Simulation summary

Crystal, Symmetry, Method, Field gradient Vzz (Nb) [×10²¹ V/m²], Field gradient's asymmetry (Nb), Quadrupole coupling size (Nb) [MHz], Highest NQR line (Nb) [MHz], Field gradient Vzz (Fe) [×10²¹ V/m²], Field gradient Vzz (Ir) [×10²¹ V/m²]
Nb6FeIr, "Pm-3, #200", r2SCAN, 11.4, 0.24, 88.6, 14.7, 0.00, 0.00